{"compound": "CaY6Ag", "space_group": "P-6m2", "method": "GGA-PBE", "mean density of states in a window of roughly ±0.2 eV centred on E_F [states/eV per atom]": 1.950}
{"compound": "intermetallic LaAuIn", "space_group": "P-62m", "method": "GGA-PBEsol", "mean density of states in a window of roughly ±0.2 eV centred on E_F [states/eV per atom]": 0.476}
{"compound": "HfTaNbN3", "space_group": "I4mm", "method": "SCAN", "mean density of states in a window of roughly ±0.2 eV centred on E_F [states/eV per atom]": 0.335}
{"compound": "tantalum tungsten chromium carbide (TaWCrC)", "space_group": "P-3m1", "method": "GGA-PBEsol", "mean density of states in a window of roughly ±0.2 eV centred on E_F [states/eV per atom]": 0.798}
{"compound": "BaSnO2S", "space_group": "P4/mmm", "system": "under an applied pressure of 4 GPa", "method": "PBE+D3", "remark": "doubtful", "mean density of states in a window of roughly ±0.2 eV centred on E_F [states/eV per atom]": 0.072}
{"compound": "WMo2", "space_group": "Fmmm", "system": "+1% uniaxial strain along [001]", "method": "LDA", "mean density of states in a window of roughly ±0.2 eV centred on E_F [states/eV per atom]": 0.548, "avg. Fermi velocity v_F [10⁵ m/s]": 7.783}
{"compound": "TaSi3C3Sn", "space_group": "Pmm2", "method": "GGA-PBEsol", "mean density of states in a window of roughly ±0.2 eV centred on E_F [states/eV per atom]": 0.347}
{"compound": "rock-salt VC", "space_group": "Fm-3m", "method": "LDA", "mean density of states in a window of roughly ±0.2 eV centred on E_F [states/eV per atom]": 0.530, "avg. Fermi velocity v_F [10⁵ m/s]": 4.887}